r2SCAN run on F interstitial near the SiO₂/Si(001) interface (model 2), 1.3 Å into the Si from interface 1, bonded to 2 Si at charge +1, bonded to 1 Si at charge -1 (remark: one site in one model; includes a wider rearrangement of the stack; its rebonding leaves an atom further out short of a bond; the defect moves or rebonds away from this site; its depth differs with its charge; the same calculation in HSE06 missed its lab check) finished: transition level above valence band of Si (+1/-1) = 0.27 eV
r2SCAN run on a Si vacancy near the interface of HfO2/SiO2 on Si(001), 3.0 Å into the Si from interface 1, the upper (001) face of Si against SiO2, at a site bonded to 4 Si (remark: one site in one model; a nearby site is lower; a lower state of another sort isn't counted; the same calculation in HSE06 missed its lab check) finished: transition level above valence band of Si (0/-1) = 0.35 eV